DFT results

With r2SCAN+rVV10, we obtain for PhSH adsorbed on amorphous SiO2 with 4.1 Si-CH3 per nm² (coverage 0.69 per nm², intact) (remark: one small patch, and a learned potential made the glass) a deformation energy of the surface of 0.02 eV, a deformation energy of the adsorbate of 0.00 eV, an interaction energy of the deformed adsorbate and surface of -0.78 eV and a nonlocal dispersion term of the adsorption energy of -0.47 eV.
With r2SCAN+rVV10, we obtain for SnCl4 on Si(100)-(2×1) with each dimer atom capped by a single Cl (coverage 0.85 per nm², intact) a deformation energy of the surface of 0.00 eV, a deformation energy of the adsorbate of 0.00 eV, an interaction energy of the deformed adsorbate and surface of -0.33 eV, a nonlocal dispersion term of the adsorption energy of -0.25 eV, a zero-point energy change on adsorption of 0.01 eV and a highest harmonic wavenumber of the adsorbate of 397 cm-1.
With r2SCAN+rVV10, we obtain for SiH4 on the α-Al2O3(0001) facet, hydroxylated with 5.1 terminal and 5.1 bridging OH per nm² (coverage 0.73 per nm², intact) a deformation energy of the surface of 0.03 eV, a deformation energy of the adsorbate of 0.00 eV, an interaction energy of the deformed adsorbate and surface of -0.32 eV, a nonlocal dispersion term of the adsorption energy of -0.16 eV, a zero-point energy change on adsorption of 0.06 eV and a highest harmonic wavenumber of the adsorbate of 2242 cm-1.
With r2SCAN+rVV10, we obtain for HfCp(NMe2)3 adsorbed on hydroxylated monoclinic HfO2(-111), with 2.3 terminal OH, 2.3 bridging OH and 2.3 H2O per nm² (coverage 0.76 per nm², intact) a deformation energy of the surface of 0.24 eV, a deformation energy of the adsorbate of 0.12 eV, an interaction energy of the deformed adsorbate and surface of -1.43 eV and a nonlocal dispersion term of the adsorption energy of -0.69 eV.